| Compound | Space group | Case | Functional | Remark | E_surf [J/m^2] |
|---|---|---|---|---|---|
| SnCdSe2 | P4/mmm | (110) surface, 5.8 Å film | DFT-PBEsol | - | 0.26 |
| rock-salt uranium monoarsenide | - | (001) slab, 11.4 Å slab | r²SCAN+SOC | doubtful: it includes the strain energy of another functional's geometry | 0.81 |
| K2PdF4 | C2/m | (110) surface, 15.0 Å film | hybrid DFT (HSE06) | - | 0.30 |
| strontium trisulfide | No. 41 | (100) slab, 6.7 Å slab | DFT (LDA) | doubtful: it includes the strain energy of another functional's geometry | 0.38 |
| cobalt phosphosulphide | No. 14 | (110) slab, 11.3 Å slab | DFT (LDA) | doubtful: it includes the strain energy of another functional's geometry | 2.07 |
| Be2Zn3SSe4 | No. 119 | (100) slab, 7.6 Å slab | SevenNet-l3i5 (machine-learned potential) | - | 0.34 |
| FePt4Pd4 | I4/mmm | (110) surface, 11.6 Å film | PET-OMat-S (machine-learned potential) | - | 1.62 |
| Ti-Co-Pd compound Ti2CoPd | No. 123 | (110) slab, 5.9 Å slab | DFT-PBEsol | - | 2.02 |
| Ni-Ag-Cu-In compound Ni2AgCuIn8 | No. 89 | (110) slab, 13.9 Å slab | hybrid DFT (HSE06) | doubtful: it includes the strain energy of another functional's geometry | 0.63 |
| palladium copper arsenide Pd7CuAs2 | No. 139 | (100) slab, 7.9 Å slab | hybrid DFT (HSE06) | doubtful: it includes the strain energy of another functional's geometry | 1.09 |
| Rh-Sn compound Rh3Sn | No. 221 | (111) slab, 9.0 Å slab | rev-vdW-DF2 | doubtful: it includes the strain energy of another functional's geometry | 1.60 |
| Ti-Al compound Ti2Al | No. 189 | (10-10) slab, 8.7 Å slab | DFT (LDA) | doubtful: it includes the strain energy of another functional's geometry | 2.03 |
| TiNbAl6 | C2/m | (010) surface, 7.6 Å film | DFT (r2SCAN) | - | 2.08 |
| Au-Ag-Al compound Au2AgAl | No. 123 | (110) slab, 6.6 Å slab | DFT-PBEsol | - | 1.03 |
| Pd-Ni-Cu compound Pd3NiCu2 | No. 123 | (110) slab, 6.2 Å slab | rev-vdW-DF2+SOC | doubtful: it includes the strain energy of another functional's geometry | 1.80 |
| titanium tungsten oxide TiWO5 | No. 8 | (010) slab, 7.6 Å slab | PET-OMat-S (machine-learned potential) | - | 0.51 |
| Mg-Y-Ir-Pt compound Mg3Y3IrPt2 | No. 189 | (10-10) slab, 12.6 Å slab | r²SCAN+D3(BJ) | - | 1.50 |
| Al2B2P3Sb | R3m | (11-20) surface, 9.1 Å film | DFT (r2SCAN) | - | 0.84 |
| Zr-Cu-Ga compound ZrCuGa | No. 187 | (11-20) slab, 10.4 Å slab | hybrid DFT (HSE06) | doubtful: it includes the strain energy of another functional's geometry | 1.98 |
| lutetium indium oxide LuInO3 | No. 62 | (001) slab, 10.8 Å slab | vdW-DF2 | doubtful: it includes the strain energy of another functional's geometry | 1.29 |
| hafnium tantalum germanide Hf2TaGe2 | No. 127 | (100) slab, 10.3 Å slab | GAM | doubtful: it includes the strain energy of another functional's geometry | 2.67 |
| Sr3BiS4 | I4/mmm | (100) surface, 12.0 Å film | DFT-PBEsol | - | 0.38 |
| Sc7Ge2Te2 | No. 44 | (010) slab, 13.7 Å slab | PET-OMat-S (machine-learned potential) | - | 1.34 |
| Mg2Zn2Se3Te | No. 8 | (010) slab, 6.3 Å slab | MS1 | doubtful: it includes the strain energy of another functional's geometry | 0.41 |
| Sc5Sb4S | No. 139 | (100) slab, 8.1 Å slab | optB88-vdW | doubtful: it includes the strain energy of another functional's geometry | 1.07 |
| platinum antimonide Pt3Sb2 | No. 72 | (110) slab, 16.7 Å slab | PET-OMAD-S (machine-learned potential) | - | 1.45 |
| CaY2Au3 | P4/mmm | (101) surface, 10.1 Å film | rVV10 | doubtful: it includes the strain energy of another functional's geometry | 1.30 |
| rubidium thallium iodide RbTlI2 | No. 160 | (11-20) slab, 9.8 Å slab | DFT (r2SCAN) | - | 0.15 |
| Ca-Au-Zn compound Ca4AuZn | No. 123 | (110) slab, 10.3 Å slab | optB88-vdW | doubtful: it includes the strain energy of another functional's geometry | 0.68 |
| cadmium mercury zinc selenide Cd2HgZn2Se5 | No. 160 | (11-20) slab, 8.3 Å slab | DFT-PBEsol | - | 0.28 |
| cesium mercury gallium selenide CsHg2GaSe4 | No. 23 | (010) slab, 12.4 Å slab | DFT (r2SCAN) | - | 0.13 |
| La3Bi2S | P-3m1 | (11-20) surface, 6.7 Å film | hybrid DFT (HSE06) | doubtful: it includes the strain energy of another functional's geometry | 0.89 |